Within vdW-DF-cx, Mg4Zn3CdIn4 (space group P-43m) is found to have an average DOS within approximately ±0.4 eV of the Fermi level of 0.349 states/eV per atom.
Within PET-OMat-S (machine-learned potential), SrCaAuAg (space group F-43m) is found to have a G_Hill of 13.14 GPa, a polycrystalline Young's modulus (Hill) of 35.48 GPa, an elastic stiffness coefficient c11 of 56.84 GPa, an elastic stiffness coefficient c12 of 30.76 GPa, an elastic stiffness coefficient c44 of 13.21 GPa and a ν_H of 0.350.